Computed values

gaseous MoCl2Br, name: bromodichloromolybdenum
functional: G0W0@ωB97X-D3(BJ)//ωB97X-D3(BJ)
remark: not checked against measurements
electron binding energy of occupied level 7, numbered downward from the highest with degenerate levels taken together: 12.9 eV
electron binding energy of occupied level 8, numbered downward from the highest with degenerate levels taken together: 13.1 eV
electron binding energy of occupied level 9, numbered downward from the highest with degenerate levels taken together: 13.2 eV
electron binding energy of occupied level 10, numbered downward from the highest with degenerate levels taken together: 13.4 eV
electron binding energy of occupied level 11, numbered downward from the highest with degenerate levels taken together: 13.5 eV
electron binding energy of occupied level 12, numbered downward from the highest with degenerate levels taken together: 13.8 eV

gaseous Ir(MeCp)(C2H4), name: (ethylene)(methylcyclopentadienyl)iridium
functional: G0W0@ωB97X-D3(BJ)//ωB97X-D3(BJ)
remark: not checked against measurements
electron binding energy of occupied level 7, numbered downward from the highest with degenerate levels taken together: 12.8 eV
electron binding energy of occupied level 8, numbered downward from the highest with degenerate levels taken together: 13.2 eV
electron binding energy of occupied level 9, numbered downward from the highest with degenerate levels taken together: 13.2 eV
electron binding energy of occupied level 10, numbered downward from the highest with degenerate levels taken together: 13.8 eV
electron binding energy of occupied level 11, numbered downward from the highest with degenerate levels taken together: 14.4 eV
electron binding energy of occupied level 12, numbered downward from the highest with degenerate levels taken together: 14.8 eV

gaseous SeF3, name: selenium trifluoride
functional: G0W0@ωB97X-D3(BJ)//ωB97X-D3(BJ)
remark: not checked against measurements
electron binding energy of occupied level 7, numbered downward from the highest with degenerate levels taken together: 15.6 eV
electron binding energy of occupied level 8, numbered downward from the highest with degenerate levels taken together: 16.7 eV
electron binding energy of occupied level 9, numbered downward from the highest with degenerate levels taken together: 17.1 eV
electron binding energy of occupied level 10, numbered downward from the highest with degenerate levels taken together: 18.0 eV
electron binding energy of occupied level 11, numbered downward from the highest with degenerate levels taken together: 18.5 eV
electron binding energy of occupied level 12, numbered downward from the highest with degenerate levels taken together: 23.9 eV

gaseous SiF2(OSiMe3), name: difluoro(trimethylsiloxo)silicon
functional: G0W0@ωB97X-D3(BJ)//ωB97X-D3(BJ)
remark: not checked against measurements
electron binding energy of occupied level 7, numbered downward from the highest with degenerate levels taken together: 14.5 eV
electron binding energy of occupied level 8, numbered downward from the highest with degenerate levels taken together: 14.8 eV
electron binding energy of occupied level 9, numbered downward from the highest with degenerate levels taken together: 14.9 eV
electron binding energy of occupied level 10, numbered downward from the highest with degenerate levels taken together: 15.2 eV
electron binding energy of occupied level 11, numbered downward from the highest with degenerate levels taken together: 15.2 eV
electron binding energy of occupied level 12, numbered downward from the highest with degenerate levels taken together: 15.4 eV